Calculated properties

compound  symmetry  case  method  result  measured
rhombohedral MgHf3N4  R-3m  -  r2SCAN  shear modulus 158 GPa; Young's modulus 387 GPa  -
orthorhombic Co2AlB2  Cmmm  (111)-oriented surface  the study of adsorption in BEEF-vdW (on RPBE's structures)  spread of the adsorption energy of O over BEEF-vdW's ensemble 0.29 eV  -
ThScGe4  Amm2  -  r2SCAN  shear modulus 58 GPa; Young's modulus 144 GPa  -
tetragonal ordered CaSe0.2S0.8  I4/mmm  -  HSE06  calculated least direct gap 3.31 eV  -
orthorhombic FeNi2  Immm  -  r2SCAN  density 8.76 g/cm³; energy above competing phases 37 meV/atom; cohesive energy 4.74 eV/atom; states at Fermi level 0.63 per eV per atom  FeNi2 (awaruite, Pm-3m): density = 8.1 g/cm³ (natural mineral, specific gravity, minor Co, S and SiO2)
monoclinic KLa4Se5  C2/m  -  r2SCAN  density 5.59 g/cm³; energy above competing phases 24 meV/atom; cohesive energy 5.09 eV/atom; states at Fermi level 0.44 per eV per atom  -
orthorhombic Ni5ZnGa2  Cmmm  (110)-oriented surface, non-spin-polarized  r2SCAN  surface energy 1.97 J/m²  -
orthorhombic AgFe(SeO3)2  Pna21  -  r²SCAN+U  shear modulus 24 GPa; Young's modulus 63 GPa  -
triclinic TeSe3O  P1  -  r2SCAN  electronic permittivity by r2SCAN 8.71  -
orthorhombic Hf3V2Ga6  Pmmn  -  r2SCAN  calculated band gap 0.00 eV  -
cubic AlZr3N4  Pm-3m  -  r²SCAN+rVV10  shear modulus 137 GPa; Young's modulus 346 GPa  -
Cu2MgSiTe4  I-42m  -  r²SCAN+rVV10, without spin-orbit coupling, at 300 K  density-of-states mass of the electrons 0.60 mₑ; density-of-states mass of the holes 1.46 mₑ  -